{"compound": "ZnInAlO4", "space_group": "Imma", "system": "+3.38% shear strain between [100] and [001]", "method": "r2SCAN", "effective mass of electrons [m0]": 0.28}
{"compound": "GaAl3N4", "space_group": "No. 8", "system": "-1% biaxial strain in the (001) plane", "method": "PBE+D3", "effective mass of electrons [m0]": 0.32}
{"compound": "ZnSiN2", "space_group": "R-3m", "method": "optB88-vdW", "effective mass of electrons [m0]": 0.42}
{"compound": "Ba3B2As4", "space_group": "P212121", "system": "at 8 GPa", "method": "r2SCAN", "effective mass of electrons [m0]": 0.42}